ZnSnPAs (R3m) by PET-OMAD-S (machine-learned potential) → modulus of rigidity (Hill average) 30.16 GPa, E_Hill 77.38 GPa, C11 115.0 GPa, C12 43.60 GPa, C13 27.03 GPa, C33 110.6 GPa
MgMn5SSe5 (Cm) by SevenNet-0 (machine-learned potential) (remark: not the ground state) → modulus of rigidity (Hill average) 31.26 GPa, E_Hill 80.60 GPa, νH 0.289, polycrystalline longitudinal sound velocity 4.572 km s⁻¹, transverse wave speed cT in a polycrystalline solid 2.490 km s⁻¹, elastic Debye temperature θD 305.1 K
Li2MgCdN2 (R3m) by PET-OMat-S (machine-learned potential) → modulus of rigidity (Hill average) 52.75 GPa, E_Hill 133.1 GPa, C11 157.7 GPa, C12 42.58 GPa, C13 76.44 GPa, C33 133.3 GPa
InGa4Sb5 (Imm2) by PET-OMAD-S (machine-learned potential) → modulus of rigidity (Hill average) 24.16 GPa, E_Hill 61.68 GPa, νH 0.277, empirical Vickers hardness estimate 3.648 GPa, polycrystalline longitudinal sound velocity 3.733 km s⁻¹, transverse wave speed cT in a polycrystalline solid 2.075 km s⁻¹
Li2BaP2 (I4/mmm) by PBEsol → modulus of rigidity (Hill average) 42.34 GPa, E_Hill 97.87 GPa, C11 113.5 GPa, C12 30.58 GPa, C13 20.99 GPa, C33 69.15 GPa
Ba2MgAgAu4Zn4 (C2/m) by PET-OMat-S (machine-learned potential) → modulus of rigidity (Hill average) 17.82 GPa, E_Hill 48.23 GPa, νH 0.353, polycrystalline longitudinal sound velocity 2.995 km s⁻¹, transverse wave speed cT in a polycrystalline solid 1.427 km s⁻¹, elastic Debye temperature θD 168.0 K
Ba3HfTi2P6 (C2/m) by PET-MAD-S 1.6 (machine-learned potential) → modulus of rigidity (Hill average) 49.80 GPa, E_Hill 122.1 GPa, maximum zone-centre phonon frequency ω_max of the modelled cell 336.5 1/cm, enthalpy of mixing ΔH_mix from the R-3m end members BaTiP2 and BaHfP2 4.049 meV/atom, νH 0.226, polycrystalline longitudinal sound velocity 5.224 km s⁻¹
CdHg2Zn2Se5 (I-4m2) by PBEsol → modulus of rigidity (Hill average) 18.59 GPa, E_Hill 50.25 GPa, C11 85.54 GPa, C12 33.07 GPa, C13 49.35 GPa, C33 72.86 GPa
ordered In0.8Al0.2Sb (R3m) by PET-OMat-S (machine-learned potential) → modulus of rigidity (Hill average) 17.91 GPa, E_Hill 46.89 GPa, C11 68.84 GPa, C12 29.98 GPa, C13 23.66 GPa, C33 76.71 GPa
Y4Al2O (I4/mmm) by PBEsol → modulus of rigidity (Hill average) 32.99 GPa, E_Hill 85.86 GPa, C11 154.2 GPa, C12 43.39 GPa, C13 36.23 GPa, C33 115.5 GPa
ZnHg3S3Se (R3m) by PBEsol → modulus of rigidity (Hill average) 17.05 GPa, E_Hill 46.72 GPa, C11 82.85 GPa, C12 44.85 GPa, C13 45.04 GPa, C33 105.3 GPa
W2GeP (P4mm) by PET-OMAD-S (machine-learned potential) → modulus of rigidity (Hill average) 139.1 GPa, E_Hill 344.4 GPa, C11 345.3 GPa, C12 179.6 GPa, C13 140.7 GPa, C33 356.0 GPa
Cd4SnS5 (I4/mmm) by PET-MAD-S 1.6 (machine-learned potential) → modulus of rigidity (Hill average) 32.47 GPa, E_Hill 84.48 GPa, C11 111.5 GPa, C12 53.17 GPa, C13 47.10 GPa, C33 118.9 GPa
ScNbV2P2 (I4mm) by PET-OMAD-S (machine-learned potential) → modulus of rigidity (Hill average) 77.43 GPa, E_Hill 201.6 GPa, C11 221.9 GPa, C12 181.7 GPa, C13 94.06 GPa, C33 341.4 GPa
ordered Al0.25In0.75Se (Pm-3m) by MACE-MPA-0 (machine-learned potential) → modulus of rigidity (Hill average) 18.18 GPa, E_Hill 46.08 GPa, maximum zone-centre phonon frequency ω_max of the modelled cell 139.5 1/cm, νH 0.267, polycrystalline longitudinal sound velocity 3.156 km s⁻¹, transverse wave speed cT in a polycrystalline solid 1.779 km s⁻¹
GaAl5P6 (C222) by PBEsol → modulus of rigidity (Hill average) 46.85 GPa, E_Hill 119.1 GPa, νH 0.271, empirical Vickers hardness estimate 7.074 GPa, polycrystalline longitudinal sound velocity 7.505 km s⁻¹